[rev-vdW-DF2] MgNi₆Ti₅ in C2/m, Sc_{Ti} (site 2 of 3), 1 in every 10 substituted (remark: doubtful: it includes the strain energy of another functional's geometry): substitutional energy = -0.2 eV
[r2SCAN] Mg₃Nb₆O₁₁ in P-3m1, Pd_{Nb}, 1 in every 12 substituted: substitutional energy = 3.8 eV
[HSE06] Mo₂S₁₀Sn₂W in P1, Bi_{Sn}, 1 in every 4 substituted (remark: doubtful: it includes the strain energy of another functional's geometry): substitutional energy = 0.8 eV
[SevenNet-l3i5 (machine-learned potential)] Mo₃Ni in Pm-3n, Co_{Ni}, 1 in every 8 substituted: substitutional energy = 0.3 eV
[MACE-MPA-0 (machine-learned potential)] Al₅Co₂Rh₂Ru in Cm, Cd_{Al} (next to 6 Al, 3 Co, 4 Rh and 1 Ru), 1 in every 15 substituted: substitutional energy = 2.5 eV
[vdW-DF2] Ga₂SSi in I-42d, In_{Ga}, 1 in every 20 substituted (remark: doubtful: it includes the strain energy of another functional's geometry): substitutional energy = 0.4 eV
[r²SCAN+SOC] AlBa₃O₅ in I4/mcm, Zn_{Al}, 1 in every 8 substituted (remark: doubtful: it includes the strain energy of another functional's geometry): substitutional energy = 6.3 eV
[vdW-DF] MgGeAs2 in I-42d, In substituting for Ge, 1 in 8 (remark: doubtful: it includes the strain energy of another functional's geometry): substitutional energy = 0.3 eV